DFT results

Task: estimate the HSE06//r2SCAN+rVV10 result for F-containing a-SiO$_{2}$ with 1.4 HF/nm² adsorbed (rearranged structure) (A = 1.45 nm² per surface cell) (remark: a rebuilt layer, which a real surface needn't reach; one patch of a glass that a learned potential made).
Answer: highest occupied energy level in the top half of the slab with respect to vacuum -10.00 eV and vacuum-referenced CBM projected on the upper half of the slab -2.22 eV

Q: What does HSE06//r2SCAN+rVV10 give for hydroxyl-covered β-Ga$_{2}$O$_{3}$(010) (5.8 bridging and 5.8 terminal OH/nm²) after OH-to-F ligand exchange at 5.8 sites/nm² (A = 1.37 nm² per surface cell)?
A: The highest occupied energy level in the top half of the slab with respect to vacuum is -9.23 eV and the vacuum-referenced CBM projected on the upper half of the slab is -4.54 eV.

Task: estimate the r2SCAN+rVV10 result for initially bare (110)-oriented rutile TiO$_{2}$ after replacement of 7.8 × 10¹⁴ O atoms/cm² with 2 F per atom removed (A = 1.15 nm² per surface cell) (remark: a rebuilt layer, which a real surface needn't reach; sensitive to the slab's thickness).
Answer: highest occupied energy level in the top half of the slab with respect to vacuum -9.08 eV and vacuum-referenced CBM projected on the upper half of the slab -6.46 eV

Task: estimate the r2SCAN+rVV10 result for a rearranged form of amorphous Si3N4 with NH2 and NH, after adsorbing 5.2 HCl per nm² (1.16 nm² cell) (remark: a rebuilt layer, which a real surface needn't reach; one patch of a glass that a learned potential made).
Answer: highest occupied energy level in the top half of the slab with respect to vacuum -5.65 eV and vacuum-referenced CBM projected on the upper half of the slab -1.35 eV

Task: estimate the HSE06//r2SCAN+rVV10 result for hydroxylated bixbyite In2O3(111), with 3.4 bridging OH per nm², after replacing 2.3 OH per nm² by Br (1.78 nm² cell).
Answer: highest occupied energy level in the top half of the slab with respect to vacuum -7.74 eV and vacuum-referenced CBM projected on the upper half of the slab -4.90 eV

Task: estimate the r2SCAN+rVV10 result for initially bare AlN(10-10), after adsorbing 19.4 H per nm² (0.93 nm² cell) (remark: a rebuilt layer, which a real surface needn't reach).
Answer: highest occupied energy level in the top half of the slab with respect to vacuum -6.90 eV

Task: estimate the HSE06//r2SCAN+rVV10 result for a rearranged form of bare monoclinic HfO2(001), after replacing 11.4 O per nm² by S (A = 1.05 nm² per surface cell) (remark: a rebuilt layer, which a real surface needn't reach).
Answer: highest occupied energy level in the top half of the slab with respect to vacuum -7.49 eV and vacuum-referenced CBM projected on the upper half of the slab -4.81 eV

Q: What does r2SCAN+rVV10 give for partially I-substituted Si(100)-(2×1):H (one H per dimer atom, 3.4 H nm⁻² exchanged for I) (A = 1.18 nm² per surface cell) (remark: this method missed its lab check on level shifts)?
A: The highest occupied energy level in the top half of the slab with respect to vacuum is -5.73 eV and the vacuum-referenced CBM projected on the upper half of the slab is -4.32 eV.

Q: What does HSE06//r2SCAN+rVV10 give for F-substituted fluorinated rutile SnO$_{2}$(110) (2.3 O/nm² replaced, 2 F per O, starting from 4.7 terminal and 4.7 bridge-bonded F/nm²) (A = 1.29 nm² per surface cell) (remark: a rebuilt layer, which a real surface needn't reach; sensitive to the slab's thickness)?
A: The highest occupied energy level in the top half of the slab with respect to vacuum is -10.91 eV and the vacuum-referenced CBM projected on the upper half of the slab is -8.02 eV.

Q: What does HSE06//r2SCAN+rVV10 give for a clean (-111)-oriented slab of monoclinic ZrO$_{2}$ (A = 1.33 nm² per surface cell)?
A: The highest occupied energy level in the top half of the slab with respect to vacuum is -7.55 eV and the vacuum-referenced CBM projected on the upper half of the slab is -2.34 eV.